Simulation summary

RPBE ΔSCF on r2SCAN+rVV10 geometries run on bare θ-TaN(0001), ending in Ta, surface Ta atom (bonded to H and 3 N, and to O of the adsorbate; level with the adsorbate-free surface's top heavy atom; one of 2 alike) beside reacted EtOH (split into C2H5O (on Ta) and H (on Ta)), areal coverage of 1.12 per square nanometer (remark: its lab check passed, but had no case like this; the surface is metastable, as it has a lower form; other products may be lower) finished: Ta 4f7/2 core-level shift with respect to the substrate line = -0.36 eV
r2SCAN ΔSCF on r2SCAN+rVV10 geometries run on hydroxylated (0001) surface of hexagonal La₂O₃ with 10.0 OH groups per nm², Ta atom (in C8H20N2OTa; bonded to 2 N and O, and to 2 O of the surface) of the adsorbed product of the step O-Ta(NtBu)(NEt2)2* + H2O → O-Ta(NtBu)(NEt2)(OH)* + HNEt2 (earlier: Ta(NtBu)(NEt2)3 binds at O-H and loses NEt2 as HNEt2), areal coverage of 0.83 per square nanometer (remark: not checked against measurements; one of several forms of this termination; the surface is metastable, as it has a lower form; the product may have lower forms; a little less sure, as it converged slowly; less sure for a transition metal in a compound) finished: core-level Ta 4f7/2 binding-energy shift (relative to Ta bonded to 4 N in gaseous Ta(NtBu)(NEt2)3) = -0.75 eV, final-state (screening) part of the Ta 4f7/2 shift (relative to Ta bonded to 4 N in gaseous Ta(NtBu)(NEt2)3) = -0.64 eV
PBEsol ΔSCF on r2SCAN+rVV10 geometries run on amorphous Ta₂O₅ bearing 4.7 OH groups per square nanometer, Ta atom (in C8H20N2OTa; bonded to 2 N and O, and to O of the surface) of the adsorbed product of the step O-Ta(NtBu)(NEt2)2* + H2O → O-Ta(NtBu)(NEt2)(OH)* + HNEt2 (earlier: Ta(NtBu)(NEt2)3 binds at O-H and loses NEt2 as HNEt2), areal coverage of 0.79 per square nanometer (remark: its lab check passed, but had no case like this; one small patch, and a learned potential made the glass; the surface is metastable, as it has a lower form; the product may have lower forms; less sure for a transition metal in a compound) finished: Ta 4f7/2 core-level shift with respect to the substrate line = -1.39 eV
HSE06 ΔSCF on r2SCAN+rVV10 geometries run on β-Si3N4(0001) with 6.0 NH2 and 6.0 NH per nm², Ta atom (in a molecule with no bond to the surface; bonded to 5 N) of intact adsorbed Ta(NMe2)5, coverage 0.67 per nm² (remark: not checked against measurements; less sure for a transition metal in a compound) finished: ΔBE of Ta 4f7/2 vs. 5-fold N-coordinated Ta in gas-phase Ta(N(CH3)2)5 = -0.75 eV